Crystal  System  Method  Remark  Result
a-In–Ga–Zn–O with cation ratio In:Ga:Zn = 1:4:1  O atom (bonded to 1 In, 1 Ga and 1 Zn; 2.87 Å from the defect) at interstitial H (charge -1; as H on metal; nearest metals Ga at 1.7 Å, Ga at 1.8 Å, Ga at 2.7 Å, Ga at 2.9 Å and Zn at 3.2 Å)  r2SCAN  not checked against measurements; a learned potential made the glass; usually not the lowest form at this charge; without the cell's charged background, about 0.2 eV higher per unit of positive charge; with the core hole its sign may differ  O 1s binding energy shift in the initial-state approximation, relative to the O mean in the pristine film -0.54 eV; initial-state O 1s core-level binding energy shift relative to the same atom in the defect-free structure 0.00 eV
interstitial carbon close to the interface of Al2O3 with the (0001) face of 4H-SiC  0.6 Å into the amorphous Al2O3 from interface 2, the C face, (000-1), of 4H-SiC against Al2O3, bonded to 1 C + 1 O at charge +2, bonded to 1 Al + 1 C + 1 O at charge -4  TASK  one site in one model; a metastable level in HSE06; includes a wider rearrangement of the stack; not converged with the cell's size; the same calculation in HSE06 missed its lab check  (-1/-2) charge transition level above the VBM of 4H-SiC 0.80 eV; (-2/-3) charge transition level above the VBM of 4H-SiC 1.31 eV; (-3/-4) charge transition level above the VBM of 4H-SiC 1.10 eV
wurtzite Ga0.833La0.167N, 180° domain wall, (10-10) wall plane  the zigzag inversion boundary IDB*, one random arrangement of 216 sites  r2SCAN+rVV10  -  avg. Ga bond length, mid-domain 1.972 Å; avg. La bond length, mid-domain 2.383 Å; ⟨d(Ga)⟩ at the DW 1.965 Å; ⟨d(La)⟩ at the DW 2.390 Å
amorphous In2O3  In atom (bonded to 6 O; 2.61 Å from the defect) at interstitial H (charge +1; as a hydroxyl; nearest metals In at 2.6 Å, In at 2.6 Å, In at 2.6 Å, In at 2.7 Å and In at 2.8 Å)  LAK on r2SCAN geometries  such values missed their lab check, which had only other elements; a learned potential made the glass  ¹¹⁵In quadrupolar coupling constant C_Q 156 MHz
hydroxylated monoclinic ZrO2(-111), with 4.5 bridging OH per nm²  N atom (in C7H12HfNO; bonded to 2 C and Hf, and to Zr of the surface) of the adsorbed product of the step O-Hf(C5H5)(NMe2)2* + H2O → O-Hf(C5H5)(NMe2)(OH)* + HNMe2 (earlier: HfCp(NMe2)3 binds at O-H and loses NMe2 as HNMe2), coverage 0.75 per nm²  HSE06 ΔSCF on r2SCAN+rVV10 geometries  not checked against measurements; the product may have lower forms  N 1s CLS referenced to N bonded to 2 C and Hf in free CpHf(NMe2)3, average of 3 like atoms 0.11 eV
reaction Ru(C2H5)Cp(CO)2* → Ru(C2H5)Cp(CO)* + CO* on Ru(10-15) precovered with 8.9 NH per nm²  1.69 nm² cell  rev-vdW-DF2  this method missed its lab check on clean surfaces' barriers  activation barrier relative to the adsorbed reactant 0.49 eV; TS energy vs. gas-phase reactant -1.14 eV
reactant complex of the gas-phase abstraction Ir(Me-amd)(CO)2 + CH3 → Ir(CH3NC(CH2)NCH3)(CO)2 + CH4  doublet; Me-amd: N,N'-dimethylacetamidinate  ωB97X-D3(BJ)  -  S_rel (298 K, 1 bar, separated reactants as zero) -94.7 J/(mol K); q_Hirshfeld (first reactant fragment) 0.00 e; net spin population on the first reactant fragment 0.03
adlayer of Cp on Mo/Si-terminated tetragonal MoSi2(110)  1.61 nm² cell  r2SCAN+rVV10//rev-vdW-DF2  not checked against measurements; the surface itself rearranges; a forced packing, past saturation  mean reaction energy per adsorbate for forming the adlayer from CH4(g) and H2(g), at 5.6 nm⁻² 6.95 eV